Calculated properties

MnP-type NiSi(010) roughened by 0.75 monolayer of its own atoms on random lattice sites, mean of 2 samples, 114 Å² surface cell / PBEsol + Boltzmann transport (remark: the same calculation in r2SCAN missed its lab check on pure metals) / 1 - p (0 for a specular surface) 0.883 / ⟨Δρ·d⟩ per surface, average over current directions, thick film 19.20 μΩ cm nm / surface-scattering contribution to the resistivity–thickness product per surface, thick-film limit, current along [100] 14.81 μΩ cm nm / surface-scattering contribution to the resistivity–thickness product per surface, thick-film limit, current along [001] 23.60 μΩ cm nm